DFT (PBEsol) gives a neutral N vacancy in KAg3CdC6N6 (P312) (34-atom cell) a theoretical widest gap in the density of states around EF of 0.682 eV and a theoretical HOMO-LUMO energy gap ΔEHL of 0.374 eV.

HSE06 hybrid DFT predicts that tetragonal Pd₂AgAuSb₈ (I4/mmm, #139) has a density of states within about 0.4 eV of the Fermi energy of 0.340 states/eV per atom.

r2SCAN+D3(BJ) gives a neutral vacancy on the Cd sublattice (V_Cd) (site 1 of 4) in rhombohedral Cd₄Zn₃S₆Se (R3m, #160) (42-atom cell, from the pure elements) (remark: doubtful: it includes the strain energy of another functional's geometry) a defect formation enthalpy ΔHf of 4.40 eV.

DFT (PBEsol) gives the (100) facet of tetragonal Mn₂CrCGe (I4/mcm, #140) (10.4 Å film) an E_vac − EF of 3.85 eV.